First-principles data

SevenNet-l3i5 (machine-learned potential) predicts that CdSnBr6 in R-3 has a mean atomic volume of 31.4 Å^3/atom.
r2SCAN gives Gd3As2Bi in P-3m1 a near-Fermi-level density of states (DOS, window half-width ≈ 0.2 eV) of 0.151 states/eV per atom, a spin polarization near E_F of 28.10 %, a modulus of rigidity (Hill average) of 44.29 GPa, a VRH-averaged elastic modulus E of 109.7 GPa, a stiffness matrix element C11 of 122.9 GPa and a stiffness matrix element C12 of 35.78 GPa.